Simulation summary

formula; space group; system; functional; result; measured
tetragonal Cu4MgO3; P-42c; -; r2SCAN meta-GGA; enthalpy of formation -0.83 eV atom⁻¹; -
rhombohedral CoRh2F12; R-3; -; r2SCAN+U+rVV10; mean atomic volume 12.2 Å³/atom; -
BiPO4; C2/c; (010) surface; r2SCAN meta-GGA; E_surf 0.24 J m⁻²; -
cubic zinc oxide (ZnO); I-43m; -; HSE06 hybrid DFT; calculated VBM–CBM gap 2.99 eV; ZnO (P63mc): band gap = 3.4 eV (298 K)
tetragonal In2TeS5; I-4; -; r2SCAN+rVV10; calculated minimum direct band gap 1.32 eV; -
triclinic Ag4PtSe3; P-1; non-spin-polarized; r2SCAN+rVV10; "density 8.54 g/cm³; cohesive energy E_c 3.40 eV atom⁻¹; D(E_F) 0.316 per eV per atom"; -
monoclinic YRuVO6; Pc; -; r2SCAN meta-GGA; enthalpy of formation -2.53 eV atom⁻¹; -
trigonal CoGaNbS4; P-3m1; -; r2SCAN+rVV10; "max. atomic moment 1.18 μ_B; spontaneous magnetization 0.06 T; magnitude of the spin polarisation of the Fermi-level density of states 59 %; energy by which FM order is favored over the best competing order -47 meV per magnetic atom"; -
WMo3O8; C2/m; -; r2SCAN+U; "density 7.02 g/cm³; D(E_F) 0.034 per eV per atom"; -
VCrAl; P-3m1; (10-14) surface; r2SCAN meta-GGA; E_surf 2.34 J m⁻²; -
MgAuScSiS4; C2/m; -; r2SCAN+rVV10; enthalpy of formation -1.13 eV atom⁻¹; -
tetragonal CaCu2(BO3)2; I-42m; -; r2SCAN+U; mean atomic volume 11.4 Å³/atom; -
monoclinic Ca2MnRuO6; P21/c; (100)-oriented surface; r2SCAN meta-GGA; E_surf 1.34 J m⁻²; -
Sr2TiReO6; Fm-3m; -; r2SCAN+U; "density 6.84 g/cm³; energy above the convex hull of competing phases 24 meV atom⁻¹"; -
rhombohedral Zn3Mn5O8; R-3m; -; r2SCAN+U; mean atomic volume 10.5 Å³/atom; -
rhombohedral GdHBr; R-3m; -; r2SCAN+rVV10 fit to orders; "magnon bandwidth from energy mapping 11 meV; Curie–Weiss temperature Θ_CW from exchange parameters fitted to magnetic orderings -125 K; mean-field T_C or T_N from J_ij fitted to spin-configuration energies 107 K"; -